Relaxed structures from a DFT study of an O vacancy near the interface of HfO2 on Ge(001)

They can include metastable forms and reference structures, such as a clean host or a free molecule. Learned potentials proposed many of the starting structures, and made any amorphous part.

A periodic cell (Ge88H4Hf37O85, charge +2), relaxed in r2SCAN:
214
Lattice="11.3521 0 0 0 11.3521 0 -0.0988 -0.4446 27.7928" pbc="T T T"
Ge 10.991 8.817 0.391
Ge 10.756 3.199 0.522
Ge 3.316 5.002 0.472
Ge 5.956 7.859 0.486
Ge 8.678 0.065 0.606
Ge 5.141 3.273 0.619
Ge 2.896 11.113 0.694
Ge 8.256 5.455 0.761
Ge 7.033 9.834 1.657
Ge 1.29 4.305 1.754
Ge 9.795 7.129 1.77
Ge 4.143 1.476 1.889
Ge 4.151 6.902 1.853
Ge 1.188 9.905 1.938
Ge 9.841 1.539 2.11
Ge 6.838 4.121 2.158
Ge 11.278 5.742 3.213
Ge 2.745 8.439 3.238
Ge 5.592 11.248 3.175
Ge 2.589 2.786 3.288
Ge 8.399 8.516 3.261
Ge 11.277 0.04 3.422
Ge 8.338 2.783 3.513
Ge 5.519 5.668 3.475
Ge 4.063 4.177 4.741
Ge 9.854 4.308 4.721
Ge 1.31 7.073 4.717
Ge 4.17 9.887 4.669
Ge 9.812 9.902 4.726
Ge 6.925 1.285 4.772
Ge 1.338 1.41 4.846
Ge 7.004 7.116 4.762
Ge 5.521 2.762 6.137
Ge 2.703 5.632 6.143
Ge 11.251 8.49 6.129
Ge 8.396 -0.071 6.17
Ge 2.787 -0.048 6.167
Ge 11.243 2.858 6.182
Ge 8.434 5.7 6.165
Ge 5.578 8.507 6.167
Ge 6.989 4.212 7.514
Ge 4.138 7.048 7.542
Ge 1.327 9.879 7.549
Ge 4.189 1.368 7.624
Ge 9.813 1.394 7.557
Ge 1.328 4.25 7.616
Ge 9.858 7.089 7.604
Ge 7.017 9.888 7.616
Ge 11.253 -0.049 8.945
Ge 5.568 5.624 8.945
Ge 5.634 -0.039 9.028
Ge 2.772 2.817 9.006
Ge 8.419 2.832 8.968
Ge 11.267 5.665 9.02
Ge 2.722 8.447 8.972
Ge 8.459 8.504 9.044
Ge 1.324 1.362 10.331
Ge 4.175 9.849 10.345
Ge 7.066 1.402 10.425
Ge 9.874 4.213 10.409
Ge 7.004 7.029 10.352
Ge 4.191 4.241 10.454
Ge 1.306 7.083 10.467
Ge 9.898 9.927 10.491
Ge 2.753 -0.063 11.691
Ge -0.042 2.744 11.789
Ge 5.647 2.793 11.841
Ge 8.453 5.67 11.774
Ge 5.571 8.419 11.757
Ge 8.541 0.073 11.899
Ge 2.685 5.617 11.862
Ge 11.306 8.512 11.974
Ge 4.103 1.365 13.108
Ge 7.001 9.947 13.069
Ge 7.239 4.095 13.214
Ge 4.141 7.008 13.232
Ge 1.272 4.175 13.273
Ge 9.846 7.025 13.328
Ge 1.474 9.978 13.311
Ge 10.04 1.403 13.426
Ge 5.824 5.666 14.319
Ge 5.45 -0.139 14.425
Ge 10.791 5.144 14.534
Ge 8.144 8.378 14.517
Ge 2.652 2.62 14.604
Ge 3.152 8.77 14.619
Ge 9.131 3.313 14.68
O 6.73 7.235 14.727
Ge 0.349 0.19 14.87
O 4.369 10.012 15.254
H 6.245 0.558 15.543
O 1.583 1.418 15.559
O 3.814 3.181 15.738
H 11.258 5.443 15.944
O 5.772 5.271 16.05
O 2.541 8.504 16.221
O 8.012 8.808 16.249
O 2.956 5.746 16.265
O 10.952 10.858 16.27
O 8.83 2.997 16.423
O 8.431 5.913 16.698
Hf 6.576 7.116 16.878
O 11.272 7.968 17.063
O 4.929 8.044 17.235
O 4.257 0.576 17.34
Hf 4.021 4.48 17.347
Hf 1.812 6.938 17.414
O 7.989 0.548 17.468
O 5.812 3.045 17.48
Hf 7.525 4.17 17.529
Hf 4 9.79 17.552
O 2.06 10.613 17.551
Hf 2.329 1.247 17.833
O 2.282 3.301 17.864
O 0.24 5.678 17.896
Hf 6.12 1.123 17.962
Hf 0.231 9.775 17.985
Hf 8.1 9.871 18.092
Hf 9.811 6.78 18.203
O 6.076 10.283 18.166
Hf 9.686 1.6 18.421
O 5.861 5.621 18.403
O 7.646 7.718 18.53
O 0.443 1.241 18.578
O 9.846 10.902 18.642
O 2.827 5.637 18.796
O 1.896 8.336 18.898
O 8.059 2.746 19.043
O 10.486 3.509 18.959
O 8.339 5.27 19.014
Hf 1.007 4.243 19.119
O 9.896 8.651 19.057
O 3.981 9.888 19.589
O 2.8 1.055 19.821
O 5.728 0.939 19.884
O 4.202 3.687 19.869
Hf 6.817 6.42 19.968
O 0.554 10.263 20.037
O 10.223 6.179 20.122
O 7.793 10.175 20.096
O 10.025 1.321 20.53
Hf 9.182 4.106 20.491
O 6.024 8.152 20.566
Hf 5.752 10.22 20.593
O 1.219 2.907 20.674
Hf 9.727 10.015 20.723
Hf 0.914 0.872 20.809
Hf 3.45 5.399 20.79
Hf 2.452 9.076 20.75
Hf 4.369 2.039 20.897
O 1.327 5.432 20.89
O 3.393 7.337 21.266
O 7.826 5.358 21.391
O 5.398 5.744 21.511
Hf 11.014 6.618 21.895
O 9.497 8.384 21.887
O 10.542 4.432 21.951
O 0.911 8.28 22.091
O 4.195 9.489 22.067
O 1.993 10.821 22.062
O 8.247 3.012 22.191
O 5.386 0.263 22.28
O 10.796 10.956 22.271
O 8.228 -0.085 22.412
Hf 5.173 7.699 22.423
Hf 9.438 1.414 22.475
O 3.079 1.772 22.452
O 5.389 3.039 22.451
Hf 1.067 3.884 22.462
O 3.071 4.43 22.527
O 0.169 1.967 22.857
Hf 6.78 4.405 22.851
O 6.755 9.082 22.856
Hf 3.629 -0.099 23.388
O 9.659 6.451 23.436
Hf 0.666 9.798 23.438
O 0.817 5.739 23.53
O 6.881 6.59 23.457
Hf 8.449 8.175 23.682
Hf 6.714 -0.333 23.809
Hf 3.886 3.12 23.949
O 4.617 7.321 24.354
O 2.484 9.789 24.368
O 1.724 3.418 24.54
O 10.406 9.02 24.487
O 9.597 1.085 24.606
O 5.271 4.585 24.563
O 7.003 1.535 24.653
O 5.019 10.254 24.68
O 3.778 1.364 24.821
Hf 0.286 1.985 24.93
O 10.127 3.42 24.914
O 7.764 4.358 24.946
O 8.082 9.91 24.924
O 0.373 -0.086 25.023
Hf 9.595 5.451 25.092
Hf 6.222 6.216 25.326
Hf 1.571 5.713 25.381
O 8.252 6.959 25.54
Hf 3.774 8.752 25.542
Hf 8.397 2.415 25.636
Hf 9.829 10.611 25.595
O 2.218 7.484 25.8
O 11.192 5.701 26.271
O 2.967 4.767 26.558
O 5.376 7.687 26.62
O 8.523 0.616 26.918
O -0.066 1.916 26.934
H 0.208 8.013 26.869
H 5.577 2.438 27.022
O 3.648 9.685 27.4
O 9.09 3.692 27.556
O 6.83 5.899 27.621
O 9.857 9.83 27.593

A periodic cell (Ge88H4Hf37O85), relaxed in r2SCAN:
214
Lattice="11.3521 0 0 0 11.3521 0 -0.0988 -0.4446 27.7928" pbc="T T T"
Ge 11.094 8.834 0.436
Ge 3.354 4.912 0.497
Ge 5.17 3.159 0.645
Ge 8.117 5.557 0.593
Ge 5.841 7.972 0.562
Ge 8.803 0.043 0.65
Ge 2.486 0.142 0.705
Ge 0.685 2.05 0.662
Ge 9.835 7.056 1.673
Ge 7.125 9.819 1.707
Ge 4.206 1.341 1.945
Ge 1.504 4.033 1.863
Ge 4.162 6.826 1.905
Ge 1.294 9.867 2.046
Ge 10.143 1.39 2.12
Ge 6.935 4.07 2.073
Ge 11.324 5.576 3.101
Ge 5.689 11.204 3.203
Ge 2.78 8.354 3.278
Ge 8.504 8.429 3.255
Ge 8.523 2.738 3.378
Ge 2.835 2.712 3.45
Ge 5.622 5.581 3.463
Ge -0.014 11.219 3.581
Ge 7.092 1.243 4.706
Ge 9.949 4.23 4.708
Ge 1.359 6.926 4.669
Ge 4.252 9.815 4.675
Ge 4.238 4.124 4.843
Ge 7.09 7.046 4.753
Ge 9.869 9.765 4.818
Ge 1.441 1.326 4.887
Ge -0.016 8.343 6.147
Ge 5.704 2.689 6.158
Ge -0.013 2.79 6.191
Ge 2.787 5.565 6.154
Ge 8.524 5.628 6.156
Ge 5.661 8.443 6.164
Ge 2.886 11.226 6.198
Ge 8.477 11.226 6.183
Ge 7.107 4.154 7.546
Ge 4.216 6.996 7.547
Ge 1.411 9.787 7.545
Ge 4.308 1.306 7.62
Ge 9.902 1.329 7.566
Ge 1.418 4.188 7.625
Ge 9.936 6.998 7.631
Ge 7.088 9.837 7.618
Ge -0.011 -0.122 8.942
Ge 5.652 5.571 8.946
Ge 5.72 -0.098 9.046
Ge 2.872 2.759 9.001
Ge 8.523 2.774 8.991
Ge 0.003 5.593 9.042
Ge 2.808 8.39 8.988
Ge 8.536 8.451 9.042
Ge 1.411 1.306 10.32
Ge 7.148 1.355 10.435
Ge 9.959 4.158 10.429
Ge 7.073 6.992 10.358
Ge 4.254 9.802 10.356
Ge 4.269 4.199 10.458
Ge 1.384 7.034 10.476
Ge 9.97 9.877 10.495
Ge 2.839 -0.101 11.69
Ge 0.037 2.687 11.787
Ge 5.721 2.753 11.843
Ge 8.53 5.635 11.773
Ge 5.64 8.378 11.777
Ge 8.615 0.027 11.91
Ge 2.763 5.579 11.874
Ge 0.03 8.472 11.979
Ge 4.177 1.331 13.114
Ge 7.063 9.917 13.088
Ge 7.3 4.074 13.21
Ge 1.339 4.13 13.262
Ge 4.194 6.988 13.26
Ge 9.917 6.989 13.334
Ge 1.55 9.952 13.299
Ge 10.102 1.375 13.433
Ge 5.886 5.646 14.323
Ge 5.515 -0.16 14.451
Ge 10.862 5.102 14.528
Ge 8.212 8.344 14.523
Ge 2.717 2.595 14.596
Ge 3.208 8.769 14.647
Ge 9.176 3.296 14.678
O 6.778 7.224 14.733
Ge 0.432 0.176 14.843
O 4.406 10.023 15.284
H 6.293 0.558 15.562
O 1.647 1.405 15.555
O 3.867 3.228 15.7
H -0.027 5.398 15.939
O 5.829 5.263 16.058
O 2.551 8.522 16.23
O 8.074 8.799 16.246
O 11.03 10.8 16.213
O 2.991 5.776 16.257
O 8.831 3.021 16.415
O 8.459 5.935 16.708
Hf 6.589 7.131 16.886
O -0.042 7.955 17.053
O 4.941 8.059 17.24
Hf 4.04 4.491 17.338
O 4.269 0.64 17.412
Hf 1.845 6.952 17.42
O 8.007 0.599 17.491
O 5.801 3.067 17.499
Hf 7.517 4.186 17.525
Hf 4.052 9.819 17.622
O 2.095 10.636 17.575
O 2.312 3.313 17.845
Hf 2.343 1.259 17.886
O 0.256 5.681 17.894
Hf 0.267 9.77 17.945
Hf 6.142 1.159 18.048
O 6.107 10.343 17.98
Hf 8.085 9.897 18.054
Hf 9.831 6.757 18.206
Hf 9.678 1.608 18.442
O 5.844 5.653 18.402
O 7.625 7.762 18.54
O 0.425 1.298 18.551
O 9.87 10.877 18.557
O 2.841 5.636 18.788
O 1.957 8.375 18.884
O 8.022 2.767 19.024
O 10.451 3.538 18.974
O 8.3 5.304 19.015
O 9.947 8.618 19.045
Hf 1 4.23 19.103
O 4.082 9.911 19.656
O 2.769 1.054 19.872
O 4.188 3.667 19.933
O 5.74 0.903 19.968
Hf 6.784 6.475 19.982
O 0.549 10.293 20.011
O 10.203 6.186 20.134
O 7.817 10.186 20.079
O 9.971 1.266 20.497
Hf 9.148 4.161 20.494
O 5.991 8.189 20.608
Hf 9.769 9.939 20.643
O 1.176 2.915 20.661
Hf 0.854 0.906 20.84
Hf 3.417 5.407 20.789
Hf 2.447 9.131 20.757
Hf 5.826 10.255 20.83
O 1.303 5.413 20.852
Hf 4.348 2.023 20.978
O 3.326 7.36 21.27
O 7.818 5.454 21.407
O 5.351 5.783 21.491
O 9.382 8.368 21.883
O 10.498 4.47 21.973
Hf 10.918 6.629 21.962
O 0.802 8.321 22.025
O 8.179 3.035 22.053
O 4.095 9.524 22.124
O 1.881 10.864 22.084
O 10.627 10.926 22.258
O 7.926 0.099 22.438
O 5.239 0.325 22.38
Hf 9.311 1.412 22.435
Hf 1.03 3.914 22.444
Hf 5.067 7.732 22.448
O 2.989 1.828 22.475
O 5.335 3.062 22.539
O 3.039 4.469 22.539
O 0.105 1.962 22.79
Hf 6.732 4.475 22.827
O 6.631 9.199 22.812
Hf 0.54 9.798 23.424
Hf 3.489 -0.047 23.453
O 0.825 5.804 23.484
O 9.59 6.479 23.541
O 6.744 6.676 23.456
Hf 8.344 8.186 23.686
Hf 6.58 -0.25 23.954
Hf 3.815 3.185 23.997
O 2.346 9.78 24.331
O 4.521 7.476 24.394
O 1.633 3.473 24.508
O 10.29 9.029 24.477
O 9.469 1.126 24.571
O 7.711 4.271 24.605
O 5.141 4.697 24.653
O 4.87 10.332 24.754
O 3.621 1.429 24.86
O 6.834 1.547 24.86
Hf 0.184 2.031 24.889
O 10.082 3.458 24.894
O 7.978 9.926 24.922
O 0.247 -0.069 24.965
Hf 9.406 5.442 25.224
Hf 5.989 6.386 25.348
Hf 1.475 5.7 25.39
Hf 8.318 2.508 25.649
O 8.043 6.981 25.553
Hf 9.742 10.648 25.587
Hf 3.566 8.895 25.673
O 2.16 7.457 25.832
O 11.09 5.769 26.235
O 2.834 4.731 26.617
O 5.168 7.878 26.727
O 0.001 2 26.865
H 0.349 8.036 26.931
O 8.575 0.611 26.968
H 5.596 2.317 27.045
O 8.583 4.16 27.012
O 3.053 10.084 27.207
O 6.618 6.051 27.644
O 9.91 9.794 27.56

A periodic cell (Ge88H4Hf37O85, charge -1, net moment 1 μB), relaxed in r2SCAN:
214
Lattice="11.3521 0 0 0 11.3521 0 -0.0988 -0.4446 27.7928" pbc="T T T"
Ge 11.066 8.801 0.443
Ge 5.856 7.922 0.529
Ge 0.686 2.077 0.567
Ge 5.112 3.154 0.634
Ge 3.314 4.917 0.552
Ge 8.135 5.504 0.563
Ge 8.783 0.022 0.652
Ge 2.468 0.133 0.655
Ge 9.813 7.023 1.673
Ge 7.103 9.79 1.695
Ge 4.175 1.321 1.933
Ge 1.478 4.004 1.883
Ge 4.173 6.811 1.91
Ge 6.913 4.042 2.041
Ge 1.286 9.853 2.012
Ge 10.15 1.398 2.066
Ge 11.301 5.559 3.103
Ge 8.488 8.411 3.248
Ge 5.665 11.182 3.188
Ge 8.515 2.725 3.342
Ge 2.781 8.351 3.251
Ge 2.813 2.682 3.459
Ge 5.625 5.56 3.454
Ge -0.014 11.222 3.542
Ge 7.081 1.229 4.684
Ge 9.922 4.212 4.695
Ge 1.353 6.92 4.651
Ge 4.229 9.799 4.667
Ge 4.226 4.112 4.835
Ge 7.078 7.031 4.752
Ge 9.863 9.766 4.793
Ge 1.421 1.303 4.896
Ge 5.696 2.677 6.147
Ge 2.775 5.558 6.147
Ge 8.514 5.616 6.149
Ge -0.022 8.343 6.128
Ge 11.319 2.78 6.183
Ge 5.645 8.435 6.152
Ge 2.877 11.213 6.195
Ge 8.465 11.219 6.171
Ge 7.093 4.148 7.543
Ge 4.203 6.991 7.545
Ge 1.398 9.781 7.544
Ge 4.292 1.295 7.614
Ge 9.886 1.321 7.566
Ge 1.398 4.175 7.619
Ge 9.926 6.991 7.618
Ge 7.068 9.827 7.61
Ge -0.02 -0.12 8.939
Ge 5.644 5.571 8.942
Ge 5.707 -0.098 9.042
Ge 2.87 2.762 8.987
Ge 8.511 2.773 8.992
Ge -0.005 5.593 9.034
Ge 2.795 8.387 8.991
Ge 8.534 8.455 9.023
Ge 1.403 1.312 10.318
Ge 7.129 1.356 10.437
Ge 9.951 4.159 10.432
Ge 7.072 6.994 10.35
Ge 4.233 9.81 10.365
Ge 4.258 4.199 10.454
Ge 1.367 7.033 10.481
Ge 9.958 9.876 10.49
Ge 2.815 -0.094 11.712
Ge 0.033 2.691 11.794
Ge 5.719 2.769 11.844
Ge 8.53 5.647 11.779
Ge 5.64 8.388 11.766
Ge 8.616 0.043 11.897
Ge 2.76 5.587 11.865
Ge 0.021 8.487 11.977
Ge 4.161 1.356 13.118
Ge 7.062 9.933 13.074
Ge 7.306 4.076 13.223
Ge 4.19 6.995 13.246
Ge 1.335 4.146 13.262
Ge 9.91 7.013 13.345
Ge 1.512 9.964 13.337
Ge 10.087 1.382 13.448
Ge 5.895 5.668 14.309
Ge 5.511 -0.143 14.426
Ge 10.869 5.13 14.531
Ge 8.21 8.387 14.539
Ge 2.7 2.613 14.612
Ge 3.199 8.773 14.631
Ge 9.191 3.312 14.699
O 6.779 7.25 14.73
Ge 0.39 0.197 14.897
O 4.402 10.037 15.266
H 6.289 0.543 15.566
O 1.625 1.43 15.59
O 3.832 3.226 15.749
H 0.002 5.434 15.934
O 5.819 5.282 16.047
O 2.552 8.543 16.235
O 2.963 5.792 16.273
O 8.026 8.839 16.269
O 10.961 10.893 16.302
O 8.858 3.023 16.45
O 8.444 5.954 16.7
Hf 6.576 7.154 16.871
O 11.252 8.002 17.067
O 4.941 8.096 17.215
O 4.253 0.623 17.347
Hf 4.019 4.518 17.355
Hf 1.786 6.97 17.411
O 7.992 0.572 17.463
O 5.806 3.08 17.479
Hf 7.517 4.21 17.495
Hf 3.999 9.841 17.539
O 2.048 10.653 17.582
Hf 2.327 1.285 17.87
O 2.281 3.342 17.876
O 0.223 5.713 17.915
Hf 6.128 1.163 17.96
Hf 0.206 9.806 18.011
Hf 8.099 9.907 18.115
Hf 9.789 6.821 18.217
O 6.067 10.324 18.172
O 5.818 5.675 18.384
Hf 9.67 1.648 18.451
O 7.621 7.754 18.538
O 0.43 1.32 18.598
O 9.824 10.969 18.705
O 2.809 5.688 18.789
O 1.832 8.365 18.899
O 8.018 2.761 19.026
O 10.444 3.562 18.966
O 8.281 5.29 19.004
O 9.853 8.717 19.039
Hf 0.969 4.255 19.131
O 3.944 9.911 19.569
O 5.719 0.986 19.875
O 2.798 1.116 19.851
O 4.201 3.745 19.869
Hf 6.766 6.468 19.963
O 0.525 10.319 20.039
O 10.161 6.244 20.122
O 7.755 10.227 20.116
Hf 9.1 4.117 20.486
O 10.034 1.438 20.603
O 5.97 8.2 20.554
Hf 5.716 10.261 20.592
O 1.206 2.953 20.715
Hf 2.383 9.122 20.732
Hf 0.864 0.932 20.838
Hf 3.391 5.458 20.764
Hf 9.669 10.1 20.782
Hf 4.391 2.096 20.906
O 1.276 5.46 20.863
O 3.322 7.387 21.286
O 7.802 5.441 21.378
O 5.334 5.805 21.468
O 10.466 4.455 21.925
Hf 10.878 6.678 21.934
O 9.417 8.431 21.889
O 0.807 8.314 22.004
O 4.143 9.564 22.03
O 1.93 10.852 22.037
O 8.154 3.052 22.104
O 10.771 -0.33 22.292
O 5.366 0.313 22.259
O 8.242 0.05 22.426
Hf 5.108 7.753 22.427
O 3.159 1.764 22.474
O 5.325 3.107 22.52
Hf 0.969 3.991 22.486
O 3.03 4.427 22.48
Hf 9.463 1.57 22.622
Hf 6.744 4.485 22.825
O 6.684 9.168 22.832
O 0.266 1.983 22.928
Hf 3.572 -0.135 23.315
O 6.727 6.654 23.415
Hf 0.579 9.766 23.421
O 0.79 5.865 23.47
O 9.544 6.453 23.484
Hf 8.348 8.18 23.714
Hf 6.706 -0.256 23.801
Hf 3.75 3.229 23.925
O 2.451 9.688 24.2
O 4.565 7.507 24.364
O 10.306 9.003 24.435
O 1.7 3.663 24.5
O 9.826 3.461 24.619
O 9.592 1.027 24.652
O 6.962 1.571 24.692
O 7.476 4.456 24.733
O 4.936 4.704 24.664
O 4.915 10.49 24.699
O 2.852 1.372 24.856
Hf 0.864 1.744 24.92
O 8.003 9.925 24.93
O 0.381 -0.255 25.062
Hf 9.374 5.394 25.167
Hf 6.03 6.314 25.321
Hf 1.462 5.731 25.397
O 8.047 7.019 25.517
Hf 3.605 8.886 25.643
Hf 9.777 10.604 25.599
Hf 8.426 2.444 25.654
O 2.183 7.496 25.83
O 11.055 5.739 26.187
O 0.098 2.094 26.73
O 2.718 4.778 26.712
O 5.19 7.835 26.693
H 0.296 8.007 26.925
O 8.586 0.601 26.97
H 5.517 2.322 27.022
O 8.663 4.107 27.005
O 3.08 10.114 27.146
O 6.644 6.007 27.596
O 9.884 9.761 27.576

A periodic cell (Ge88H4Hf37O85, charge +1, net moment 1 μB), relaxed in r2SCAN:
214
Lattice="11.3521 0 0 0 11.3521 0 -0.0988 -0.4446 27.7928" pbc="T T T"
Ge 2.693 11.331 0.291
Ge 10.742 3.215 0.532
Ge 3.329 4.992 0.477
Ge 5.943 7.874 0.497
Ge 11.028 8.862 0.454
Ge 8.67 0.071 0.615
Ge 5.115 3.227 0.664
Ge 8.245 5.466 0.772
Ge 7.02 9.844 1.672
Ge 4.055 1.379 1.824
Ge 1.29 4.311 1.757
Ge 9.799 7.142 1.768
Ge 4.137 6.909 1.856
Ge 1.295 10.016 1.874
Ge 9.837 1.546 2.117
Ge 6.826 4.119 2.156
Ge 5.562 11.276 3.149
Ge 11.272 5.748 3.214
Ge 2.72 8.472 3.2
Ge 2.597 2.763 3.26
Ge 8.398 8.519 3.26
Ge 11.293 0.031 3.395
Ge 8.328 2.789 3.517
Ge 5.512 5.672 3.471
Ge 4.166 9.889 4.646
Ge 4.054 4.168 4.724
Ge 9.851 4.311 4.72
Ge 1.324 7.088 4.696
Ge 9.819 9.912 4.712
Ge 6.914 1.272 4.758
Ge 1.325 1.419 4.832
Ge 6.996 7.123 4.759
Ge 2.781 -0.045 6.146
Ge 5.518 2.759 6.123
Ge 2.698 5.632 6.127
Ge 11.254 8.492 6.114
Ge 8.396 -0.066 6.159
Ge 11.24 2.861 6.181
Ge 8.428 5.705 6.16
Ge 5.567 8.517 6.156
Ge 6.983 4.211 7.505
Ge 4.134 7.048 7.53
Ge 1.327 9.883 7.538
Ge 4.182 1.368 7.611
Ge 9.809 1.392 7.552
Ge 1.328 4.255 7.609
Ge 9.858 7.094 7.594
Ge 7.014 9.891 7.605
Ge 11.252 -0.049 8.94
Ge 5.564 5.625 8.936
Ge 5.629 -0.036 9.018
Ge 2.769 2.817 8.999
Ge 8.415 2.833 8.962
Ge 11.264 5.668 9.013
Ge 2.719 8.447 8.962
Ge 8.456 8.507 9.035
Ge 1.323 1.362 10.327
Ge 7.002 7.029 10.344
Ge 4.173 9.849 10.339
Ge 7.061 1.403 10.42
Ge 4.188 4.241 10.448
Ge 9.872 4.213 10.403
Ge 1.304 7.085 10.461
Ge 9.895 9.928 10.486
Ge 2.75 -0.065 11.689
Ge 11.307 2.743 11.786
Ge 5.643 2.794 11.838
Ge 8.449 5.67 11.77
Ge 5.57 8.419 11.752
Ge 8.538 0.073 11.896
Ge 2.683 5.617 11.858
Ge 11.303 8.513 11.97
Ge 4.101 1.364 13.108
Ge 7 9.944 13.068
Ge 7.235 4.096 13.214
Ge 4.139 7.008 13.228
Ge 1.271 4.173 13.271
Ge 9.844 7.024 13.324
Ge 1.469 9.977 13.312
Ge 10.037 1.403 13.427
Ge 5.821 5.667 14.321
Ge 5.448 -0.142 14.423
Ge 10.79 5.144 14.531
Ge 8.144 8.376 14.519
Ge 2.65 2.617 14.607
Ge 3.149 8.768 14.618
Ge 9.127 3.314 14.681
O 6.729 7.233 14.733
Ge 0.345 0.189 14.876
O 4.368 10.008 15.256
H 6.242 0.553 15.545
O 1.582 1.416 15.565
O 3.812 3.179 15.741
H 11.256 5.446 15.94
O 5.768 5.272 16.053
O 2.543 8.499 16.224
O 2.953 5.742 16.27
O 8.014 8.805 16.253
O 10.952 10.856 16.279
O 8.827 2.998 16.425
O 8.43 5.909 16.706
Hf 6.579 7.113 16.883
O 11.274 7.968 17.073
O 4.927 8.035 17.243
O 4.255 0.572 17.339
Hf 4.022 4.476 17.349
Hf 1.813 6.936 17.421
O 7.994 0.546 17.475
O 5.816 3.04 17.481
Hf 7.529 4.167 17.538
Hf 4.002 9.785 17.552
O 2.061 10.607 17.558
Hf 2.329 1.242 17.843
O 2.285 3.296 17.871
O 0.243 5.675 17.902
Hf 6.119 1.116 17.958
Hf 0.231 9.775 17.998
Hf 8.104 9.867 18.099
Hf 9.813 6.779 18.215
O 6.078 10.277 18.154
Hf 9.69 1.597 18.433
O 5.867 5.615 18.409
O 7.647 7.715 18.536
O 0.443 1.235 18.581
O 9.846 10.902 18.657
O 2.833 5.635 18.799
O 1.895 8.33 18.908
O 10.49 3.507 18.965
O 8.346 5.269 19.022
O 8.063 2.747 19.051
Hf 1.01 4.24 19.126
O 9.892 8.652 19.062
O 3.982 9.881 19.589
O 2.804 1.05 19.826
O 5.727 0.933 19.878
O 4.208 3.683 19.87
Hf 6.82 6.416 19.978
O 0.555 10.26 20.046
O 10.23 6.182 20.13
O 7.788 10.169 20.097
O 10.031 1.321 20.542
Hf 9.186 4.104 20.501
O 6.026 8.146 20.571
Hf 5.749 10.212 20.598
O 1.223 2.901 20.677
Hf 9.719 10.019 20.744
Hf 0.917 0.866 20.824
Hf 3.457 5.396 20.794
Hf 2.455 9.07 20.761
Hf 4.377 2.037 20.903
O 1.335 5.427 20.891
O 3.398 7.332 21.277
O 7.833 5.356 21.4
O 5.403 5.741 21.516
Hf 11.024 6.614 21.908
O 9.505 8.379 21.896
O 10.551 4.429 21.952
O 0.92 8.278 22.102
O 4.203 9.485 22.069
O 2.003 10.814 22.065
O 8.252 3.008 22.187
O 5.401 0.258 22.274
O 10.81 10.955 22.278
O 8.253 -0.104 22.403
Hf 5.18 7.692 22.441
Hf 9.444 1.414 22.491
O 3.086 1.765 22.454
O 5.397 3.036 22.454
Hf 1.075 3.878 22.468
O 3.08 4.418 22.523
O 0.175 1.962 22.859
Hf 6.787 4.401 22.866
O 6.767 9.075 22.859
Hf 3.643 -0.103 23.393
O 0.839 5.732 23.523
O 9.677 6.446 23.455
O 6.89 6.582 23.462
Hf 0.676 9.797 23.454
Hf 8.457 8.166 23.696
Hf 6.727 -0.342 23.809
Hf 3.894 3.119 23.957
O 4.632 7.317 24.363
O 2.493 9.806 24.378
O 1.732 3.405 24.539
O 10.414 9.019 24.494
O 9.607 1.073 24.612
O 7.027 1.534 24.628
O 5.273 4.583 24.561
O 5.036 10.255 24.675
O 3.802 1.361 24.82
Hf 0.288 1.98 24.941
O 10.121 3.416 24.888
O 7.762 4.351 24.947
O 8.092 9.906 24.927
O 0.378 -0.088 25.031
Hf 9.592 5.444 25.113
Hf 6.219 6.218 25.339
Hf 1.583 5.713 25.385
O 8.251 6.96 25.542
Hf 8.407 2.408 25.643
Hf 3.776 8.766 25.576
Hf 9.836 10.604 25.615
O 2.22 7.487 25.774
O 11.2 5.686 26.267
O 2.975 4.77 26.559
O 5.385 7.694 26.621
O 8.511 0.615 26.916
O 11.234 1.941 26.921
H 0.157 8.002 26.905
H 5.573 2.469 27.052
O 3.636 9.661 27.397
O 9.083 3.714 27.546
O 6.824 5.911 27.624
O 9.852 9.842 27.607
